{"formula": "Mn2ZrGe4O12", "sg": "P4/nbm", "xc": "HSE06", "magnitude of the largest Mn magnetic moment within atomic spheres [Bohr magnetons]": 4.23}
{"formula": "AlBiCl₄S", "sg": "I-4", "xc": "r²SCAN+rVV10 shifted to the HSE06 gap", "direct absorption edge (α = 1 μm⁻¹) [eV]": 3.85, "calculated absorption threshold measured from the band-gap energy [eV]": 0.07, "direct absorption edge (α = 10 μm⁻¹) [eV]": 4.39, "589 nm absorption coefficient due to k-conserving transitions [per μm]": 0.00, "ideal solar cell efficiency η (thickness L = 0.5 μm, direct absorption) [%]": 0.2}